CaLaCu2Si2Ge2 (space group Amm2), 1 + 1 superlattice; DFT (r2SCAN); mean distance from Ge to its 3 nearest neighbours: 2.444 Å
monoclinic Sn2CdGeSeSTe2 (space group Pm), SL with (m, n) = (1, 1); r2SCAN+rVV10; mean distance from Ge to its 3 nearest neighbours: 2.674 Å; mean distance from Cd to its 3 nearest neighbours: 2.939 Å
monoclinic Ge4N4SO (space group Cm); hybrid DFT (HSE06); mean distance from Ge to its 3 nearest neighbours: 1.820 Å